Calculated properties

formula & symmetry & system & theory & remark & net spin moment of the cell [μB] & largest spin moment on one atom [μB] \\
\hline
HgZnSiSe₄ & I4̄, #82 & substitutional Bi impurity at the Si site, on 1 of 5 sublattice sites & AM05 & - & 1 & 0.123 \\
MoSeTe & P6̄m2, #187 & substitutional Sb impurity at the Mo site (next to 6 Se), on 1 of 8 sublattice sites & rev-vdW-DF2 & doubtful & 0.143 & 0.036 \\